At the PBE level, In₄AgNi (space group No. 97) shows a cell length a of 6.777 Å, a c-axis length of 5.496 Å, a crystallographic density D_x of 8.234 g cm⁻³, an avg. NN distance r_NN of 2.844 Å and a shortest interatomic distance of 2.748 Å.
At the PBE+D3(BJ) level, Cl_S in 1T-tantalum disulfide (substitution level 1/18) shows a cell length a of 3.341 Å, a c-axis length of 5.802 Å, an average of the 3 shortest interatomic distances from the doping site of 2.621 Å and a ΔV_atom/V_atom of 1.248 %.
At the r2SCAN level, Sr_La (site 1 of 2) in NbTaLa₂O₈ (space group No. 5) (substitution level 1/4) shows a cell length a of 7.320 Å, a length of lattice vector b of 11.51 Å, a c-axis length of 5.166 Å, an average of the 8 shortest interatomic distances from the doping site of 2.563 Å and a ΔV_atom/V_atom of 0.628 %.
At the PBEsol level, ZrHfSi₂O₈ (space group No. 119) shows a cell length a of 6.599 Å and a c-axis length of 5.972 Å.
According to PBEsol, Cd_Ni in nickel (Ni) (substitution level 1/27) has a cell length a of 3.496 Å, an average of the 12 shortest interatomic distances from the doping site of 2.529 Å and a ΔV_atom/V_atom of 2.780 %.
At the PBE level, copper(I) oxide (Cu₂O) (space group No. 67) ((110) biaxial strain, ε_∥ = +2.4%) shows a cell length a of 5.836 Å, a length of lattice vector b of 6.239 Å and a c-axis length of 4.412 Å.
At the PBEsol level, LaAgPb5 (space group P4/mmm) shows a cell length a of 5.008 Å and a c-axis length of 8.001 Å.
At the r2SCAN level, Sc₂YN₃ (space group No. 123) shows a cell length a of 3.299 Å and a c-axis length of 13.92 Å.